Formula, Symmetry, System, Theory, Mean atomic volume [Å^3/atom]
Sc2C, P-3m1, -, DFT-HSE06, 18.0
CmPt2, Fd-3m, pressure: 3 GPa, DFT-HSE06, 18.7